Computed values

We ran PBE on TaCuAl10 in R-3 and found that its density of states within about 0.4 eV of the Fermi energy is 0.426 states/eV per atom.
We ran PBEsol on zinc-blende magnesia and found that its crystallographic density Dx is 2.801 g cm⁻³, its mean NN distance is 1.980 Å, its lattice parameter a is 4.572 Å and its shortest interatomic distance involving Mg is 1.980 Å. When MgO (magnesia, Fm-3m) is measured, the density is 3.58 g/cm³.
When Co3IrSi4 in R3 is calculated with GFN1-xTB (tight binding) (remark: without LO-TO splitting), the highest Γ-point phonon frequency is 387 cm^-1.
When CMo2N2Ta in No. 8 (under biaxial strain of +1.6% in the (100) plane, other dimensions fixed) is calculated with PBEsol, the calculated band gap Eg is 0.00 eV.
When Cd2HgSe3 in P3m1 is calculated with LDA, the bulk modulus is 65 GPa.
When Cr3Li2O8Te in No. 166 is calculated with PBE, the magnetic moment is 0.57 Bohr magnetons per atom.
We ran RPBE on ordered MgS0.5Te0.5 in No. 160 (remark: doubtful) and found that its directional harmonic mean hole mass ⟨1/mh*⟩⁻¹ is 0.470 m0.
We ran LDA on NbWS2Te2 in P3m1 (+0.5% uniaxial strain along [1-100]) and found that its density of states within about 0.2 eV of the Fermi energy is 0.647 states/eV per atom.